DFT results

| Compound | Symmetry | Case | Theory | Remark | Result |
|---|---|---|---|---|---|
| Zn7GeF16 | Pm | - | r2SCAN+rVV10 | - | energy of formation -2.53 eV per atom |
| SbO(SO4)F | P2_1/c | - | r2SCAN+rVV10 | - | volume 11.6 Å³ per atom |
| (H3O)Cd(HCl)I2Cl | C2/m | - | HSE | - | calculated least direct gap 3.57 eV; calculated band gap with spin-orbit coupling 3.15 eV |
| Mn2FeN3 | I4/mmm | - | r²SCAN | - | net moment 0.00 μB per atom |
| Fe5As4 | I4/m | - | OFR2 | - | largest atomic moment 2.73 μB; magnetisation 0.00 T; size of the spin polarisation at Fermi level 0.00 %; lead of parallel spins over the best other order -6 meV per magnetic atom |
| CrZr6Br12(10-11) surface | R-3 | no spin | r²SCAN | - | ionization potential 4.80 eV |
| Ge3SeS2 | Pnma | - | HSE | - | calculated least direct gap 0.17 eV |
| Ca3CoO4 | I-43m | - | r²SCAN | - | energy of formation -2.63 eV per atom |
| InAl3N4(230) surface | Pmn2_1 | - | r²SCAN | - | surface energy 2.14 J/m² |
| Sr2GeSiAs4 | C2/c | - | r²SCAN | - | calculated band gap 0.82 eV |
| Li3Ti3Nb5Co8Si8(100) surface | Amm2 | no spin | r²SCAN | may be polar | surface energy 2.50 J/m² |
| CuSeO4 (copper selenate) | P-1 | - | r2SCAN+U+rVV10 | - | bulk modulus 52 GPa |
| cristobalite-type boron arsenate | - | - | r²SCAN | - | net moment 0.00 μB per atom |
| HfSiTe (hafnium silicon telluride) | P4/nmm | - | r²SCAN | - | bulk modulus 42 GPa |
| CaHgC4 | Fmmm | - | r2SCAN+rVV10 | - | net moment 0.00 μB per atom |
| Sr2SnO4 (strontium orthostannate) | Pbam | element: O, temperature: 1200, vacancies: 2 | PET-MAD corrected by r2SCAN, by classical dynamics | - | log ionic conductivity of O (or its upper limit) at 1200 K with 2% of its sites empty -1.46 log₁₀ of S/cm; activation energy of O's diffusion with 2% of its sites empty, in dynamics under a potential corrected by DFT 0.78 eV |
| BaSiS3(100) surface | Pnma | - | r²SCAN | - | surface energy 0.43 J/m² |
| ZrTc(110) surface | Pm-3m | - | r²SCAN | - | surface energy 2.35 J/m² |
| TiAlSi(010) surface | Cmcm | slab: large | RPBE | - | adsorption energy of H by RPBE 0.18 eV |
| In3TaS4 | I-43m | - | r²SCAN | - | density 4.87 g/cm³; energy above competing phases 187 meV/atom; cohesive energy 4.04 eV/atom |
| Hf3SiO8 | I-42m | - | HSE | - | net moment 0.00 μB per atom |
| MgMoO4 (magnesium molybdate) | P-1 | - | r²SCAN | - | shear modulus 39 GPa; Young's modulus 95 GPa |
| Ni7PtGa16S32 | Cm | - | r2SCAN+rVV10 | - | shear modulus 26 GPa; Young's modulus 65 GPa |
| TaNb | P4/nmm | - | r²SCAN | - | volume 18.0 Å³ per atom |